1. In2Sb2Se3Te3 [#8], 2D sheet, 1 monolayer: LDA (remark: doubtful) work function 5.48 eV